{"compound": "monoclinic ZrO2", "space_group": "P21/c", "system": "Pt on Zr's site, charge -1, spin 1/2, about C1 symmetry, nucleus: Zr with 7 O at 1.99 to 2.32 Å, 3.97 Å from the atom with the most spin", "method": "DFT-HSE06", "remark": "not checked against measurements; this charge is never the stable one", "e²qQ/h (⁹¹Zr) [MHz]": -31.9, "ηQ": 0.48}
{"compound": "(1-100) GaN capped with SiO2", "system": "O atom (bonded to 1 Si at 1.61 Å and 1 Ga at 1.78 Å with an angle of 140°; 2.9 Å from the defect's centre; 1.2 Å into the amorphous SiO2 from the interface) at an N vacancy (charge +1; 0.6 Å into the GaN from the interface) in a stack", "method": "DFT-HSE06", "remark": "one small model of the interface; atoms move off their sites", "ground-state intrinsic atomic orbital (IAO) charge on the oxygen atom [e]": -0.86}
{"compound": "Cu", "space_group": "Fm-3m", "system": "cleavage through a sheet of Sn on Cu sites in the (111) plane, 9.04 Sn per nm² or 1 per 2 primitive cells of the plane, neutral cell, cut between atomic planes 2.06 Å apart", "method": "DFT-r2SCAN", "remark": "this method missed its lab check; the guests by themselves already part the crystal", "change in relaxed cleavage energy per tin atom (energy of segregation from the crystal to the cleaved surface, negative means embrittlement) [eV]": -1.28, "relative shift of the relaxed separation work from the pure-crystal value [%]": -58.9}
{"compound": "reaction [CH3][N]1[SiH]2[N]([CH3])[C]12[CH3]* → cyclo[C(CH3)N(CH3)SiHN(CH3)]* on Co(0001)", "method": "RPBE//rev-vdW-DF2", "remark": "it probably has a faster way to split; an earlier saddle may be higher; further bonds break past the saddle", "forward activation barrier from the adsorbed reactant [eV]": 1.56, "apparent activation energy relative to the gas-phase reactant [eV]": -0.72}
{"compound": "reaction [Ga(C5H7O2)(H2O)4]²⁺ + C5H7O2⁻ ⇌ [Ga(C5H7O2)2(H2O)2]⁺ + 2 H2O in aqueous solution", "system": "ligand, in any protonation state: acetylacetonate", "method": "PBE0-D3(BJ)/SMD//B3LYP-D4 with no outer waters", "remark": "the same calculation in ωB97M-V/SMD missed its lab check; the method's mean absolute error on like measurements is 10.0 log units", "log10 of the complex formation constant at 25 °C": 20.3}
{"compound": "RhCl3 on MnP-type RhSi(011) (axes b < a < c), Si termination, precovered with 8.2 I per nm²", "system": "supercell area of 1.58 nm²", "method": "r2SCAN+rVV10//rev-vdW-DF2", "remark": "the same calculation in rev-vdW-DF2 missed its lab check on clean surfaces; the layer rearranges into a higher form than its reference, and a lower one may exist", "adsorption energy ΔE_ads (exothermic negative) [eV]": -2.52}
{"compound": "1T-hafnium disulphide", "system": "lithium replacing hafnium (Li(Hf)), growth conditions chosen to minimise the dopant's formation energy, chemical potentials of -2.46 eV (Li) and -5.1 eV (Hf) referenced to the elements", "method": "r2SCAN+rVV10 with HSE06 band edges", "remark": "not checked against measurements", "charge-state +1 formation energy (EF at the VB maximum) [eV]": 3.13, "charge-state -1 formation energy (EF at the VB maximum) [eV]": 3.51, "charge-state -3 formation energy (EF at the VB maximum) [eV]": 4.84, "defect formation energy with EF halfway between the VBM and CBM [eV]": 2.06}
{"compound": "the first intermediate in the aqueous cleavage of the Sn-O bond of Sn(OH)3-OSn(OH)3 (a cluster model of SnO2) by HF2⁻", "system": "4 further explicit waters, etchant at 1 mol/L, a path on which the metal first binds the new group; at this point: with the bond whole and a new group other than water on the metal", "method": "B3LYP-D4/C-PCM", "Sn–O distance to the leaving group [angstrom]": 2.133, "tin–fluorine distance in the new bond [angstrom]": 2.026, "∠(new ligand–central atom–leaving group) [°]": 89}
{"compound": "w-aluminium nitride", "system": "sulfur-vacancy pair (S(N)–V(Al)), charge +1, spin 3/2, about Cs symmetry, nucleus: Al with 4 N at 1.87 to 1.88 Å, 1.88 Å from the atom with the most spin, mean of 2 alike", "method": "DFT-HSE06", "remark": "the ground state is unsure; the isotropic part lacks core polarization", "²⁷Al principal hyperfine constant Aii (smallest in magnitude) [MHz]": -8.19, "intermediate-magnitude principal value of the ²⁷Al hyperfine tensor [MHz]": -9.49, "largest-magnitude principal value of the ²⁷Al hyperfine tensor [MHz]": -9.59}
{"compound": "amorphous 2:1:2 indium-gallium-zinc oxide", "system": "O atom (bonded to 3 In and 1 Zn; 2.72 Å from the defect) at two interstitial H from a split H2 (charge 0; as one H on metal and a hydroxyl; the metals nearest to either H are Zn at 1.6 Å, In at 2.7 Å, In at 2.8 Å, Zn at 2.8 Å and In at 3.1 Å)", "method": "LAK on r2SCAN geometries", "remark": "such values missed their lab check; a learned potential made the glass", "oxygen-17 quadrupolar coupling C_Q [MHz]": -2.74}
{"compound": "α-cristobalite SiO2(101) slab bearing 4.9 single silanols (≡Si-OH) per square nanometer of surface", "system": "band of the Hf-Cl stretch of Cl bonded to Hf (one mode per cell) at the reacting site after the step O-HfCl3* + H → O-HfCl2* + HCl (earlier: HfCl4 binds at O-H and loses Cl as HCl), 1.6 nm² surface cell", "method": "rev-vdW-DF2", "remark": "the product may have lower forms", "d_avg of the bonds involved in the stretching mode [angstrom]": 2.403}
{"compound": "fluorinated monoclinic HfO2(-111), with 18.3 F per nm²", "system": "C atom (bonded to 3 H and N; one of 2 alike) of intact adsorbed HNMe2, coverage 0.76 per nm²", "method": "r2SCAN on r2SCAN+rVV10 geometries", "remark": "the surface is metastable, as it has a lower form; a bond of the surface opens", "ground-state q_Bader(C) [e]": 0.31, "net Bader charge of the core-ionized carbon atom, core-hole charge included [e]": -0.80, "adsorbate's uptake of Bader electrons in response to core ionisation (overstates the charge transfer)": 0.12, "CLS_max − CLS_min for C 1s over like atoms (initial state) [eV]": 0.29}